Computed values

Sn<sub>4</sub>AuRh<sub>3</sub>Ba<sub>2</sub> (P-4m2) was studied in DFT (r2SCAN), where its CIELAB lightness L* equals 79, its CIELAB a* equals 2, its CIELAB yellow-blue coordinate b* equals 13 and its CIELAB chroma C* equals 13.
Within DFT (r2SCAN), Cu<sub>3</sub>RhY<sub>3</sub> (C2/m) is found to have a CIELAB lightness L* of 79, a CIELAB a* of 0.00, a CIELAB yellow-blue coordinate b* of 5 and a CIELAB chroma C* of 5.
GaInMg<sub>2</sub>Sr (I4mm) was studied in DFT (r2SCAN), where its CIELAB lightness L* equals 83, its CIELAB a* equals -2, its CIELAB yellow-blue coordinate b* equals 18 and its CIELAB chroma C* equals 18.
Y3SbTe2 (P-3m1) was studied in r2SCAN+rVV10, where its CIELAB lightness L* equals 56, its CIELAB a* equals -5, its CIELAB yellow-blue coordinate b* equals -7 and its CIELAB chroma C* equals 8.
AuAgSr<sub>4</sub> (P4/mmm) was studied in DFT (r2SCAN), where its CIELAB lightness L* equals 88, its CIELAB a* equals -4, its CIELAB yellow-blue coordinate b* equals 6 and its CIELAB chroma C* equals 7.
Within DFT (r2SCAN), AlTiAu<sub>2</sub> (P4/mmm) is found to have a CIELAB lightness L* of 78, a CIELAB a* of -3, a CIELAB yellow-blue coordinate b* of 0.00 and a CIELAB chroma C* of 3.
FeCu3 (P4/mmm) was studied in DFT (r2SCAN), where its CIELAB lightness L* equals 85, its CIELAB a* equals -4, its CIELAB yellow-blue coordinate b* equals 7 and its CIELAB chroma C* equals 8.
Zn<sub>4</sub>PtPd<sub>15</sub> (P4/mmm) was studied in DFT (r2SCAN), where its CIELAB lightness L* equals 84, its CIELAB a* equals 1, its CIELAB yellow-blue coordinate b* equals 3 and its CIELAB chroma C* equals 3.
Nb12PtSn3 (Pmmm) was studied in DFT (r2SCAN), where its CIELAB lightness L* equals 82, its CIELAB a* equals 0.00, its CIELAB yellow-blue coordinate b* equals 4 and its CIELAB chroma C* equals 4.
Within DFT (r2SCAN), Sc8RuCu2 (C2/m) is found to have a CIELAB lightness L* of 76, a CIELAB a* of 2, a CIELAB yellow-blue coordinate b* of 2 and a CIELAB chroma C* of 2.
Within DFT (r2SCAN), Ga<sub>2</sub>Mg<sub>6</sub>N (Fm-3m) is found to have a CIELAB lightness L* of 78, a CIELAB a* of -3, a CIELAB yellow-blue coordinate b* of -5 and a CIELAB chroma C* of 6.
Al<sub>6</sub>Ga<sub>2</sub>Hf (C2/m) was studied in DFT (r2SCAN), where its CIELAB lightness L* equals 89, its CIELAB a* equals 0.00, its CIELAB yellow-blue coordinate b* equals -1 and its CIELAB chroma C* equals 1.